PBEsol run on Ta4BC [P4/mcc] finished: DOS near EF (about ±0.4 eV) = 0.438 states/eV per atom
r²SCAN run on Hf5C2N3 [C2/m] finished: DOS near EF (about ±0.4 eV) = 0.212 states/eV per atom